{"compound": "chlorine-covered germanium (110) surface", "system": "reaction SiH2Cl2(g) + Cl* → H* + SiHCl3(g) (exchange with a surface group; the two bonds swap partners) at a surface Ge atom, 1.36 nm² cell", "method": "r2SCAN+rVV10", "remark": "includes the strain of a crowded layer", "d(H-Ge) of the new bond, product [Å]": 1.52}
{"compound": "Cl-covered Si(001)-2×1", "system": "reaction GeH4(g) + Cl* → H* + GeH3Cl(g) (exchange with a surface group; the two bonds swap partners) at a surface Ge atom next to Si, 2.36 nm² cell", "method": "r2SCAN+rVV10", "d(H-Ge) of the new bond, product [Å]": 1.53}